DFT results

| crystal | space group | case | functional | remark | result |
|---|---|---|---|---|---|
| BaAgSF(100) slab | P4/nmm | 4.2 Å thick | HSE06 hybrid DFT | - | surface energy 0.53 J/m2 |
| Pb₆SSeTe₄ | P1 | tin-on-lead substitution (next to 2 S and 4 Te), on 1 of 18 sublattice sites | DFT-LDA | doubtful: it includes the strain energy of another functional's geometry | substitution energy 0.27 eV |
| Zn₃STe₂ | Imm2 | - | r2SCAN meta-GGA | - | volume 25.3 Å³/atom |
| Ga₇Al₃ | P-1 | neutral vacancy on the gallium sublattice (site 3 of 4), Ga-rich environment, 30 atoms per supercell | GGA-PBEsol | - | defect formation energy 0.39 eV |
| PtCu2 | I41/amd | (110) surface, 7.8 Å film | PET-OMat-S (machine-learned potential) | - | surface energy 1.79 J/m2 |
| Fe3Sn7 | Im-3m | neutral B interstitial, 40-atom cell, Fe-rich | r2SCAN meta-GGA | - | defect formation energy 1.36 eV |
| Zr₃Pt₂AuAl₃(10-10) slab | P-62m | 11.8 Å thick | HSE12s | doubtful: it includes the strain energy of another functional's geometry | surface energy 2.17 J/m2 |
| Au₅In | P2/m | - | GGA-PBEsol | - | lowest optical phonon at the zone centre (negative if imaginary) 54.38 cm⁻¹ |